Computed values

[r2SCAN+rVV10] Pca2₁ Hf0.5Zr0.5O2 with 12.5% Sc on cation sites, compensated by vacancies on 3.12% of O sites, biaxially strained (0%) (001) film, single Hf14Zr14Sc4O62 SQS, coherent polarization reversal, O-crossing path through Pbcm (cation planes traversed) (remark: this method missed its lab check; real films switch at far lower fields): intrinsic coercive field from the maximum slope of the switching path, forward = 19.0 MV/cm, theoretical intrinsic coercivity from the steepest slope of the polarization-reversal path, backward = 19.9 MV/cm
[PBEsol] wurtzite GaN with 16.7% Mg and 16.7% Zr on the cation sublattice, ε = -2% (biaxial), (0001) film, Ga32Mg8Zr8N48 SQS supercell, collective wurtzite-to-wurtzite inversion via the layered-hexagonal geometry (remark: the same calculation in r2SCAN+rVV10 missed its lab check; real films switch at far lower fields): intrinsic coercive field from the maximum slope of the switching path, forward = 33.0 MV/cm, theoretical intrinsic coercivity from the steepest slope of the polarization-reversal path, backward = 33.0 MV/cm
[r²SCAN] Pca2₁ HfO2 with 12.5% Sc on cation sites, compensated by vacancies on 3.12% of O sites, (111) film, -2% biaxial strain, Hf28Sc4O62 SQS cell, homogeneous polarization switching via the tetragonal phase (remark: the same calculation in r2SCAN+rVV10 missed its lab check; includes an atom's hop to another site; the tetragonal structure is distorted; real films switch at far lower fields): intrinsic coercive field from the maximum slope of the switching path, forward = 24.8 MV/cm, theoretical intrinsic coercivity from the steepest slope of the polarization-reversal path, backward = 22.3 MV/cm
[LDA] wurtzite-type AlN containing 4.17 at.% substitutional phosphorus on an anion basis, mechanically free, Al48P2N46 cell, homogeneous polarity inversion along the layered hexagonal pathway (remark: the same calculation in r2SCAN+rVV10 missed its lab check; real films switch at far lower fields): intrinsic coercive field from the maximum slope of the switching path, forward = 33.1 MV/cm, theoretical intrinsic coercivity from the steepest slope of the polarization-reversal path, backward = 33.1 MV/cm
[PBEsol] Pca2₁ HfO2 with 6.25% Gd on cation sites, compensated by vacancies on 1.56% of O sites, (111) film, +1% biaxial strain, Hf30Gd2O63 SQS cell, homogeneous polarization switching via the tetragonal phase (remark: the same calculation in r2SCAN+rVV10 missed its lab check; real films switch at far lower fields): intrinsic coercive field from the maximum slope of the switching path, forward = 12.6 MV/cm, theoretical intrinsic coercivity from the steepest slope of the polarization-reversal path, backward = 11.5 MV/cm
[r²SCAN] polar Pca21 HfO2 containing 6.25 Sr atoms per 100 cation sites and 3.12 compensating vacancies per 100 O sites (dopants successively filling adjacent cation sheets normal to [001]), Hf30Sr2O62 cell at zero stress, coherent polarization reversal in which polar layers become spacers and vice versa (remark: the same calculation in r2SCAN+rVV10 missed its lab check; real films switch at far lower fields): intrinsic coercive field from the maximum slope of the switching path, forward = 12.6 MV/cm, theoretical intrinsic coercivity from the steepest slope of the polarization-reversal path, backward = 9.0 MV/cm
[r²SCAN] wurtzite AlN with 12.5% Li and 12.5% Ta on the cation sublattice, fully relaxed, one Al36Li6Ta6N48 SQS, uniform switching through the layered hexagonal (P6_3/mmc) structure (remark: the same calculation in r2SCAN+rVV10 missed its lab check; real films switch at far lower fields): intrinsic coercive field from the maximum slope of the switching path, forward = 10.1 MV/cm, theoretical intrinsic coercivity from the steepest slope of the polarization-reversal path, backward = 22.4 MV/cm
[r²SCAN] wurtzite ZnS with Mg on 4.17% of the cation sites, stress-free, one quasi-random Zn46Mg2S48 cell, uniform polarization reversal through the layered hexagonal structure (remark: the same calculation in r2SCAN+rVV10 missed its lab check; real films switch at far lower fields): intrinsic coercive field from the maximum slope of the switching path, forward = 30.7 MV/cm, theoretical intrinsic coercivity from the steepest slope of the polarization-reversal path, backward = 30.7 MV/cm
[r²SCAN] wurtzite AlN with 25% Mg and 12.5% Ta on the cation sublattice, ε = -3% (biaxial), (0001) film, Al30Mg12Ta6N48 SQS supercell, collective wurtzite-to-wurtzite inversion via the layered-hexagonal geometry (remark: the same calculation in r2SCAN+rVV10 missed its lab check; real films switch at far lower fields): intrinsic coercive field from the maximum slope of the switching path, forward = 38.4 MV/cm, theoretical intrinsic coercivity from the steepest slope of the polarization-reversal path, backward = 36.5 MV/cm
[LDA] polar orthorhombic (Pca21) HfO2 with Ba on 3.12% of the cation sites and Mo on 3.12% of the cation sites, stress-free, one quasi-random Hf30BaMoO64 cell, uniform polarization reversal with oxygen crossing the cation planes, through Pbcm (remark: the same calculation in r2SCAN+rVV10 missed its lab check; real films switch at far lower fields): intrinsic coercive field from the maximum slope of the switching path, forward = 17.7 MV/cm, theoretical intrinsic coercivity from the steepest slope of the polarization-reversal path, backward = 20.4 MV/cm
[PBEsol] Hf0.5Zr0.5O2:Sn (Pca2₁, Sn on 6.25% of cation sites), (111) film, 0% biaxial strain, Hf15Zr15Sn2O64 SQS cell, homogeneous polarization switching via the tetragonal phase (remark: the same calculation in r2SCAN+rVV10 missed its lab check; real films switch at far lower fields): intrinsic coercive field from the maximum slope of the switching path, forward = 13.5 MV/cm, theoretical intrinsic coercivity from the steepest slope of the polarization-reversal path, backward = 13.8 MV/cm
[LDA] polar o-ZrO2 co-doped on the cation sublattice with Ca (3.12%) and Nb (6.25%), unstressed, one Zr29Nb2CaO64 SQS, uniform polarization inversion, SA-type oxygen displacement across the cation planes, Pbcm structure on the path (remark: the same calculation in r2SCAN+rVV10 missed its lab check; real films switch at far lower fields): intrinsic coercive field from the maximum slope of the switching path, forward = 14.9 MV/cm, theoretical intrinsic coercivity from the steepest slope of the polarization-reversal path, backward = 15.0 MV/cm